Pt3Te2 [R32]; PBEsol+SOC; intrinsic resistivity at 300 K 23 micro-ohm cm
TaGe [P213]; DFT (r2SCAN); intrinsic resistivity at 300 K 20 micro-ohm cm
W2N [P63/mmc, #194]; PBEsol+SOC; intrinsic resistivity at 300 K 24 micro-ohm cm; vs measured: W2N (β, Fm-3m): resistivity = 71 μΩ cm (298 K)
L12 TaRh3; PBEsol+SOC; intrinsic resistivity at 300 K 8 micro-ohm cm